Simulation summary

formula	symmetry	case	functional	theoretical band gap [eV]
barium ruthenium germanide (BaRu2Ge2)	Fddd	(010) in-plane biaxial strain of +3%	DFT (r2SCAN)	0.00
W2Ru3Ni	Cm	-	DFT (PBEsol)	0.00
mercury zinc selenide (Hg3ZnSe4)	Amm2	-	hybrid DFT (HSE06)	0.30
Gd2CN2O2	P-3m1	+1.5% biaxial strain in the (0001) plane	hybrid DFT (HSE06)	4.87
Cd4STe3	P-43m	cell parameters taken from Hg4STe3	PBE0	1.95
C22H16N2	P2_1/c	-	DD-r2SCANH	3.77
intermetallic FeIr4AgGa2	P4/mmm	-	DFT (PBEsol)	0.00
BiTl4Ag4Cs4Sb3	R3m	-	hybrid DFT (HSE06)	0.26
potassium cobalt gallium fluoride (KCoGaF6)	P312	-	PBEsol+DMFT	5.88
zirconium iron nitride (Zr4FeN2)	Cmcm	spin-polarized, FM	DFT (PBEsol)	0.00
intermetallic Ag5Au3	Amm2	-	DFT (PBEsol)	0.00
lead copper indium sulfide (PbCu3InS4)	Ama2	-	r2SCANh	1.62